First-principles data

formula & space group & functional & result \\
\hline
Ba3Zn2Sb4 & C2/m & DFT-r2SCAN & surface energy of the most stable facet and termination 0.38 J m⁻² \\
P1 Ru1 Sc1 & P-62m & DFT-r2SCAN & surface energy of the most stable facet and termination 1.58 J m⁻²; electron work function for the energetically most favorable surface orientation and termination 3.43 eV \\
Mg1 Ru2 Sc3 & P4/mmm & DFT-r2SCAN & surface energy of the most stable facet and termination 0.82 J m⁻² \\
In1 Pt2 Sb1 & P-6m2 & DFT-r2SCAN & surface energy of the most stable facet and termination 0.81 J m⁻²; electron work function for the energetically most favorable surface orientation and termination 4.87 eV \\
Zr5O2 & C2/c & DFT-r2SCAN & surface energy of the most stable facet and termination 1.85 J m⁻² \\
Au1 In1 Nb6 & P4/mmm & DFT-r2SCAN & surface energy of the most stable facet and termination 0.91 J m⁻²; electron work function for the energetically most favorable surface orientation and termination 3.77 eV \\
Pd5Cu2Au5 & C2/m & DFT-r2SCAN & surface energy of the most stable facet and termination 1.13 J m⁻²; electron work function for the energetically most favorable surface orientation and termination 5.29 eV \\
Ba1 In2 & Imma & DFT-r2SCAN & surface energy of the most stable facet and termination 0.47 J m⁻²; electron work function for the energetically most favorable surface orientation and termination 2.73 eV \\